Simulation summary

r2SCAN gives Ca3Mg3TlIn2Si3SbAs2 (P31m) a theoretical energy gap of 0.4 eV.
r2SCAN predicts that monoclinic AgInMgSe$_3$ (Cm) has an electronic part of the relative permittivity at the r²SCAN level of 6.38.